First-principles data

formula	symmetry	functional	remark	lattice thermal conductivity along a at 300 K by the Boltzmann equation in r2SCAN [W/(m K)]	lattice thermal conductivity along b at 300 K by the Boltzmann equation in r2SCAN [W/(m K)]	lattice thermal conductivity along c at 300 K by the Boltzmann equation in r2SCAN [W/(m K)]	mean lattice thermal conductivity with one isotope of each element at 300 K by the Boltzmann equation in r2SCAN [W/(m K)]	lattice thermal conductivity in its best direction at 300 K by the Boltzmann equation in r2SCAN [W/(m K)]
ZnCo3S4	P-4m2	DFT (r2SCAN)	without scattering by spins	41.90	41.90	35.96	41.95	41.90